Computed values

r2SCAN+U predicts that triclinic La₄CuZnRh₂O₁₂ (space group P-1) has an energy above hull of 4 meV/atom and a density of 7.22 g/cm³.